First-principles data

## (10-10) Nb2PdAl3 surface (space group P6_3/mmc), 13.5-Å-thick slab
r²SCAN results
vacuum work function: 4.06 eV

## westerveldite (FeAs), (001) slab, 5.9-Å-thick slab
PBEsol+SOC results
remark: not the ground state
vacuum work function: 4.92 eV

## (100) SrAu2Al2 surface (space group P4/nmm), 4.4-Å-thick slab
WC results
vacuum work function: 2.97 eV

## PdZn5, (010) film, about 12 Å thick, with Cd for the outermost Zn
HSE06 results
vacuum work function: 3.95 eV

## (001) Zr8Bi surface (space group I4/mmm), 6.3-Å-thick slab
SOGGA results
vacuum work function: 3.59 eV

## (001) Ti3Ge surface (space group Cmcm), 9.1-Å-thick slab
HSE06 results
vacuum work function: 4.27 eV

## (100) Au3Ge2 surface (space group P-1), 4.9-Å-thick slab
r²SCAN results
vacuum work function: 4.94 eV

## Sr2In3Bi2 (space group C2/m), (110) surface, 9.5 Å film
LDA results
vacuum work function: 3.14 eV

## (10-11) ScInO surface (space group R-3m), 11.8-Å-thick slab
PBEsol results
vacuum work function: 3.50 eV

## (100) CaAuCuGe2 surface (space group I-4m2), 10.6-Å-thick slab
HSE06 results
vacuum work function: 4.15 eV

## HfTiNbN3 (space group P3m1), (11-20) surface, 6.2 Å film
HSE06 results
vacuum work function: 3.15 eV

## (110) Ga8Sn surface (space group I4/mmm), 6.1-Å-thick slab
PBEsol results
vacuum work function: 4.46 eV

## Nb2Mo3Se10 (space group Cm), 2D sheet, 2L
rev-vdW-DF2 results
remark: doubtful
vacuum work function: 5.39 eV

## (110) Co2AgAl3 surface (space group P4/mmm), 4.0-Å-thick slab
PBEsol+SOC results
vacuum work function: 4.67 eV

## Sr2Ag6In (space group P-3m1), (10-10) surface, 15.9 Å film
PBEsol results
vacuum work function: 2.89 eV

## (100) Ge11C surface (space group C2), 12.2-Å-thick slab
LDA results
vacuum work function: 4.59 eV

## MnGaAl2 (space group I4/mmm), (100) surface, 3.7 Å film
PBEsol+SOC results
vacuum work function: 4.06 eV

## (11-20) TiVMo2N4 surface (space group P3m1), 4.2-Å-thick slab
PBEsol results
vacuum work function: 3.84 eV

## Sc3GaO, (110)-oriented film, approximately 13 Å thick, indexed in the ordered unit cell, with In on the outermost Sc sites
PBEsol results
vacuum work function: 4.03 eV

## NbRuRhAl (space group P4mm), (110) surface, 6.3 Å film
r²SCAN results
vacuum work function: 4.53 eV

## (010) La2RhSn4 surface (space group Amm2), 11.5-Å-thick slab
LDA results
vacuum work function: 3.94 eV

## Ca2YGa6, (10-10) film, about 13 Å thick ({11-20} on the underlying hexagonal axes)
PBEsol results
vacuum work function: 4.10 eV

## Hf2NiC (space group Cmcm), (001) surface, 5.1 Å film
PBEsol results
vacuum work function: 3.87 eV

## AgCuGa4 (space group P4/mmm), (101) surface, 3.4 Å film
EV93 results
vacuum work function: 3.73 eV

## (010) Rh2CuAl8 surface (space group C2/m), 6.8-Å-thick slab
r²SCAN+SOC results
vacuum work function: 4.41 eV

## (100) BaIrNiSi2 surface (space group I-4m2), 6.0-Å-thick slab
r²SCAN+rVV10 results
vacuum work function: 3.32 eV

## HfSnPtS6, substitutional Al impurity at the Pt site (AlPt) in a sheet, substitution level 1/4
LDA results
vacuum work function: 6.80 eV

## (001) Au2GeBi2 surface (space group P-1), 9.0-Å-thick slab
HLE17 results
vacuum work function: 4.64 eV

## (10-10) SrPd2In surface (space group P6_3/mmc), 11.9-Å-thick slab
HISS results
vacuum work function: 3.37 eV

## YPtPdIn (space group F-43m), (110) surface, 11.8 Å film
HSE06 results
vacuum work function: 3.59 eV

## (001) Cu2Al surface (space group I4_1/amd), 22.2-Å-thick slab
vdW-DF3-opt1 results
vacuum work function: 4.56 eV

## (010) Pd6ZnIn5 surface (space group C2/m), 6.8-Å-thick slab
HISS results
remark: doubtful: the k-mesh, or the interpolation on it, may be too coarse
vacuum work function: 4.48 eV